DFT results

formula	case	functional	remark	adsorption energy prior to reaction, negative for binding [eV]	reaction energy from separated reactants to separated products [eV]	E<sub>rxn</sub> at the most stable site found (separated products vs. separated reactants) [eV]
hydroxylated α-cristobalite SiO<sub>2</sub>(101) with 4.9 single silanols per nm²	reaction O-Ni(acac)* + H2O → O-Ni(OH)* + Hacac (co-reactant's ligand exchange; following O-H* + Ni(acac)2 → O-Ni(acac)* + Hacac; the grafted Ni is bonded to one O and one OH of the surface), in-plane supercell area 1.63 nm²	RPBE//r2SCAN+rVV10	not checked against measurements	-0.23	1.13	0.48